DFT results

Crystal & Case & Method & Remark & Result \\
\hline
4H-carborundum & defect pair of a C-on-Si antisite and Al replacing Si, 4H polytype, charge -1, C1 symmetry, local vibrational mode: the 2nd highest of 3, in a phonon gap & r2SCAN meta-GGA & its lab check passed, but had no case like this & harmonic wavenumber 680 cm-1; harmonic wavenumber (¹³C in place of ¹²C at the defect's C) 677 cm-1 \\
α-cristobalite SiO2(101) with 4.9 single silanols per nm² & band of the umbrella of CH3 bonded to O (mixed with the antisymmetric deformation of CH3 bonded to C; one mode per cell) at the reacting site after the step O-H* + Hf(MeCp)2Me(OMe) → O-Hf(MeCp)2(OMe)* + CH4, 1.6 nm² cell & r2SCAN+rVV10 & such values missed their lab check in r2SCAN+rVV10; the product may have lower forms & harmonic wavenumber 1468 cm-1 \\
otherwise clean Si(001)-(2×1) surface & band of the Ge-H stretch of GeH bonded to three Si (2 modes per cell) at the reacting site before the step H* + H* → H2(g) (at neighbouring atoms of two dimers in one row (Ge-H and Ge-H)), in-plane cell area of 2.4 nm² & DFT (PBEsol) & - & harmonic wavenumber (intensity-weighted mean) 2004 cm-1 \\
hydroxylated m-HfO$_2$(001) (7.6 μ-OH per nm²) & band of the antisymmetric Hf-O stretch of O bonded to three Hf (mixed with the bend of OH bonded to three Hf; skeletal bend at Hf bonded to three Cl and three O; the 2nd highest in wavenumber of 3 such; one mode per cell) at the reacting site after the step O-H* + HfCl4 → O-HfCl3* + HCl, in-plane cell area of 1.1 nm² & rev-vdW-DF2 & such values missed their lab check in r2SCAN+rVV10; the product may have lower forms; less sure, as it couples to atoms that were held & harmonic wavenumber 579 cm-1 \\
In$_2$O$_3$(111) (bixbyite, hydroxylated, 3.4 bridging OH/nm²) & band of the antisymmetric deformation of CH3 bonded to Si (6 modes per cell) at the reacting site after the step O-H* + SiMe3(NMe2) → O-SiMe3* + HNMe2, in-plane cell area of 1.8 nm² & r2SCAN+rVV10 & such values missed their lab check in r2SCAN+rVV10; noisy force constants; the product may have lower forms & harmonic wavenumber (intensity-weighted mean) 1451 cm-1; harmonic wavenumber with D in place of H 1047 cm-1 \\
surface-hydroxylated α-Al$_2$O$_3$(0001) with bridge-bonded OH at an areal density of 15.3 nm⁻² & band of the bend of OH bonded to two Al (the 4th highest in wavenumber of 4 such; 4 modes per cell) at the reacting site before the step O-H* + O-MoF5* → (O)2MoF4* + HF (earlier: MoF6 binds at O-H and loses F as HF), in-plane cell area of 1.4 nm² & DFT (PBEsol) & such values missed their lab check in r2SCAN+rVV10; less sure, as it couples to atoms that were held & harmonic wavenumber (intensity-weighted mean) 670 cm-1 \\
magnesium monoxide & defect pair of an O monovacancy and B replacing Mg, charge +3, Cs symmetry, local vibrational mode: the highest of 4, mainly a stretch of O-B & RPBE at r2SCAN's lattice & its lab check passed, but had no case like this & harmonic wavenumber 1153 cm-1 \\
β-Si3N4(0001) with 6.0 NH2 and 6.0 NH per nm² & band of the scissor of NH2 bonded to Si (5 modes per cell) at the reacting site before the step Mo(CO)6 → Mo(CO)5* + CO, 1.5 nm² cell & DFT (PBEsol) & such values missed their lab check in r2SCAN+rVV10 & harmonic wavenumber (intensity-weighted mean) 1443 cm-1 \\
a-Ta$_2$O$_5$ surface at a coverage of 4.7 OH/nm² & band of the O-H stretch of OH bonded to two Ta (the lower in wavenumber of 2 such; one mode per cell), in-plane cell area of 1.3 nm² & r2SCAN+rVV10 & such values missed their lab check in r2SCAN+rVV10; one small patch, and a learned potential made the glass & harmonic wavenumber 3738 cm-1; anharmonic wavenumber (Morse estimate) 3551 cm-1; harmonic wavenumber with D in place of H 2719 cm-1 \\
(10$\bar{1}$0) face of AlN whose topmost Al atoms each carry one NH$_2$ and whose topmost N atoms each carry one H & band of the less bonded N-H stretch of hydrogen-bonded NH2 bonded to Al (one mode per cell) at the reacting site after the step N-H* + SiMe3(NMe2) → N-SiMe3* + HNMe2, in-plane cell area of 0.9 nm² & rev-vdW-DF2 & the product may have lower forms & harmonic wavenumber 3482 cm-1 \\
GaN(0001) with Ga on-top site coverages θ(NH$_2$) = 0.75 and θ(NH$_3$) = 0.25 & band of the rock of NH2 bonded to Ga (mixed with the rock of NH3 bonded to Ga; wag of NH2 bonded to Ga; the highest in wavenumber of 3 such; one mode per cell), in-plane cell area of 1.0 nm² & r2SCAN+rVV10 & the slab has an unscreened polarization field & harmonic wavenumber 913 cm-1; harmonic wavenumber with D in place of H 676 cm-1 \\
gaseous GaFCl⁺ & singlet, cation of: chlorofluorogallium & ωB97X-D3(BJ) & - & harmonic wavenumber (mode 1 of 4 in ascending order) 148 cm-1; harmonic wavenumber (mode 2 of 4 in ascending order) 149 cm-1; harmonic wavenumber (mode 3 of 4 in ascending order) 507 cm-1; harmonic wavenumber (mode 4 of 4 in ascending order) 852 cm-1 \\